{"compound": "Ag2CuIn3", "space_group": "P3m1", "method": "PET-MAD-S 1.6 (machine-learned potential)", "formation energy [eV/atom]": 0.10}
{"compound": "TiWSe4", "space_group": "P2/m", "method": "SG4", "remark": "doubtful: it includes the strain energy of another functional's geometry", "formation energy [eV/atom]": -0.73}
{"compound": "In4SSe5", "space_group": "C2/m", "method": "PET-OMAD-S (machine-learned potential)", "formation energy [eV/atom]": -0.45}
{"compound": "PbSnCdTe3", "space_group": "Imm2", "method": "DFT-PBEsol", "formation energy [eV/atom]": -0.29}
{"compound": "Ba2PdAg3Ga4", "space_group": "P-4m2", "method": "PET-OMat-S (machine-learned potential)", "formation energy [eV/atom]": -0.37}
{"compound": "AuNCO", "space_group": "Cmcm", "method": "DFT (LDA)", "formation energy [eV/atom]": 0.32}
{"compound": "Zn2InAl3O8", "space_group": "Cm", "method": "DFT (r2SCAN)", "formation energy [eV/atom]": -2.56}
{"compound": "Zr2NbCo2", "space_group": "Immm", "method": "DFT (r2SCAN)", "formation energy [eV/atom]": -0.16}
{"compound": "Cs4Au2PBi", "space_group": "Amm2", "method": "MACE-MPA-0 (machine-learned potential)", "formation energy [eV/atom]": -0.45}
{"compound": "Ti2Ag3", "space_group": "Cmcm", "method": "hybrid DFT (HSE06)", "formation energy [eV/atom]": 0.04}
{"compound": "CaGaF5", "space_group": "C2/m", "method": "AM05", "remark": "doubtful: it includes the strain energy of another functional's geometry", "formation energy [eV/atom]": -3.20}
{"compound": "Pb3SnSe4", "space_group": "R-3m", "method": "optB88-vdW", "remark": "doubtful: it includes the strain energy of another functional's geometry", "formation energy [eV/atom]": -0.62}
{"compound": "CeCu2P2", "space_group": "I4/mmm", "method": "DFT-PBEsol", "formation energy [eV/atom]": -0.77}
{"compound": "SnS", "space_group": "P4/nmm", "system": "started as P4/nmm", "method": "rev-vdW-DF2", "formation energy [eV/atom]": -0.47, "observed": "SnS (Pnma): formation enthalpy = -100 kJ/mol (298 K)"}
{"compound": "ZrTa3C3Si", "space_group": "R3m", "method": "DFT-PBEsol", "formation energy [eV/atom]": -0.65}
{"compound": "TaNbAsP", "space_group": "Cm", "method": "WC", "remark": "doubtful: it includes the strain energy of another functional's geometry", "formation energy [eV/atom]": -0.85}
{"compound": "Mg2SnS4", "space_group": "P-3m1", "method": "DFT (r2SCAN)", "formation energy [eV/atom]": -1.15}
{"compound": "TaCr2CN2", "space_group": "P3m1", "method": "DFT-PBEsol", "formation energy [eV/atom]": -0.60}
{"compound": "TaPtSe4", "space_group": "C2/c", "method": "rev-vdW-DF2", "formation energy [eV/atom]": -0.46}
{"compound": "LaRuOsSi2", "space_group": "I-4m2", "method": "TPSS", "remark": "doubtful: it includes the strain energy of another functional's geometry", "formation energy [eV/atom]": -0.77}
{"compound": "Pb2CdSnSe4", "space_group": "Cmmm", "method": "rMS-RPBEl", "remark": "doubtful: it includes the strain energy of another functional's geometry", "formation energy [eV/atom]": -0.39}
{"compound": "CuZnScO3", "space_group": "P3m1", "method": "rev-vdW-DF2", "formation energy [eV/atom]": -1.98}
{"compound": "KMnBr6", "space_group": "R-3", "method": "PET-OMat-S (machine-learned potential)", "formation energy [eV/atom]": -0.88}
{"compound": "Sr2Ni3O5", "space_group": "Immm", "method": "BEEF-vdW", "remark": "doubtful: it includes the strain energy of another functional's geometry", "formation energy [eV/atom]": -1.54}